Q: What does PBEsol give for the (110) triclinic Ag2CoF6Pd surface [P-1] (12.8 Å slab)?
A: The mean distance to the nearest neighbour is 2.012 Å, the distance between the film's outermost nuclei is 12.25 Å and the shortest distance between two atoms is 1.825 Å.

Q: What does r²SCAN give for a neutral Mo vacancy (V_Mo) (site 1 of 2) in hexagonal Mo4N5W [P-6m2] (40-atom host supercell) (remark: doubtful: the cells may differ in a second way, such as a distortion that only some of them made, so their differences needn't come from the stated change)?
A: The density of states within about 0.4 eV of the Fermi level is 0.431 states/eV per atom.

Q: What does r2SCAN+SOC give for hexagonal GaMgSc [P6_3/mmc]?
A: The formation energy is -0.49 eV per atom.

Task: estimate the r²SCAN result for orthorhombic Ag3La2Mg3Y [Amm2] (remark: doubtful).
Answer: energy of mixing from MgLaAg and MgYAg in the P-62m structure 8.174 meV/atom

Q: What does r²SCAN give for the (10-11) ilmenite-type sodium manganese trichloride surface (10.8 Å slab)?
A: The ionization potential is 5.87 eV.

Task: estimate the r²SCAN result for MgLa2Zn3Al4 [C222].
Answer: density of states within about 0.4 eV of the Fermi level 0.313 states/eV per atom

Q: What does r²SCAN give for SrMgAg2In2 [P-3m1]?
A: The lattice constant a is 4.758 Å, the lattice constant c is 7.614 Å, the density is 6.200 g/cm³, the mean distance to the nearest neighbour is 2.936 Å and the shortest distance between two atoms is 2.762 Å.

Q: What does PBEsol give for the (10-10) rhombohedral ClF2Na surface [R-3m] (6.5 Å slab)?
A: The ionization potential is 6.65 eV.

Task: estimate the PET-OMat-S (machine-learned potential) result for a Fe-on-Co substitution (Fe_Co) (site 2 of 3) in orthorhombic Co3Ge4RuSr2 [C222] (substituted fraction x = 1/9).
Answer: substitution energy 0.27 eV

Q: What does optB88-vdW give for an Ag-on-Ir substitution (Ag_Ir) in tetragonal IrMg4Zn [I4/m] (substituted fraction x = 1/10) (remark: doubtful: it includes the strain energy of another functional's geometry)?
A: The substitution energy is 0.78 eV.

Task: estimate the r2SCAN+SOC result for the (100) orthorhombic iridium monoboride surface [Cmcm] (10.1 Å slab).
Answer: surface energy 2.52 J/m²

Task: estimate the HSE06 result for an Au-on-Ni substitution (Au_Ni) in tetragonal MgNiSi [P4/nmm] (substituted fraction x = 1/8).
Answer: density of states within about 0.4 eV of the Fermi level 0.357 states/eV per atom